DFT results

Crystal, Symmetry, Functional, Remark, Enthalpy of mixing ΔH_mix with respect to pure P63/mmc germanium and P63/mmc carbon [meV per atom]
Ge₃C₅, "Cm, monoclinic", TPSS, doubtful: the cell and its end members may not have kept one structure, 687.4